Calculated properties

DFT (r2SCAN) predicts that Cu substituting for Ag (site 1 of 2) in CoAg (space group P3m1) (1 in 18) has a lattice constant a of 2.707 Å, a lattice constant c of 8.845 Å, a mean distance from the doped site to its 12 nearest neighbours of 2.733 Å and a change in volume per atom of -0.812 %.